According to DFT-HSE06, the (110) face of CaTiF<sub>5</sub> [No. 15] (F-terminated, with F and F beneath, from the bulk band edges) has an electron affinity of 4.45 eV.
At the DFT-r2SCAN level, the (100) surface of SrCaMo2O8 [I-4m2] (ending in 2 O over SrCaMo2O4, from the bulk band edges) shows an electron affinity of 3.78 eV.